Computed values

1. α-cristobalite SiO2(101) with 4.9 single silanols per nm², reaction O-H* + Ru(EtCp)2 → O-Ru(EtCp)* + EtCpH (Ru(EtCp)2 = bis(ethylcyclopentadienyl)ruthenium) at a full inhibitor layer of (dimethylamino)trimethylsilane (bound by SiMe3(NMe2) + H* → SiC3H9* + C2H7N; 2.5 per nm²), less one molecule per cell,, 1.63 nm² cell: HSE06-D3(BJ)//r²SCAN+rVV10 (remark: not checked against measurements; from a constrained structure, not a true saddle) transition-state energy relative to the separated reactants 1.81 eV, transition-state energy relative to the adsorbed state 2.70 eV